Computed values

## Ag2MgSiS4 (I-42m)
r2SCAN results
remark: without LO-TO splitting
highest phonon wavenumber at q = 0 (without LO–TO splitting): 505 cm⁻¹

## GaKGeSe2S2 (C2)
PBEsol results
static dielectric constant ε0: 8.5

## InFe2MoN (P4/mmm)
HSE06 results
remark: doubtful
total magnetic moment per atom: 0.88 μB/atom

## TaSi2C3 (I-4m2)
PBEsol results
lowest zone-centre optic mode frequency (negative when imaginary): 146.1 cm⁻¹
phonon contribution to the basal-plane electrical resistivity at room temperature: 49.40 uOhm cm
c-axis ρe-ph at room temperature: 141.4 uOhm cm
λe-ph: 0.717
average distance an electron travels between collisions at room temperature: 3.012 nm

## InCoRuSc (F-43m)
GAM results
electronic density of states near the Fermi level (within about 0.2 eV): 1.306 states/eV per atom
mean carrier speed at the Fermi energy: 2.207 10⁵ m/s
Hill shear modulus: 70.29 GPa
Hill Young's modulus EH: 178.5 GPa
second-order elastic constant C11: 199.5 GPa
second-order elastic constant C12: 94.13 GPa

## La2IrPd (Amm2)
r2SCAN results
electronic density of states near the Fermi level (within about 0.2 eV): 0.542 states/eV per atom
mean carrier speed at the Fermi energy: 5.530 10⁵ m/s
isotropically averaged Drude plasma energy: 4.423 eV
directionally averaged resistivity–mean free path product: 15.25 10⁻¹⁶ Ω m²

## SrOs2O6 (P-31m), +1.5% biaxial strain in the (0001) plane, other dimensions held
PBEsol results
lowest zone-centre optic mode frequency (negative when imaginary): 102.6 cm⁻¹

## MoNb3W4 (Cm)
PBEsol results
polycrystalline longitudinal sound velocity: 5.373 km s⁻¹
polycrystalline transverse sound velocity: 2.785 km s⁻¹
Debye temperature from elastic constants: 366.8 K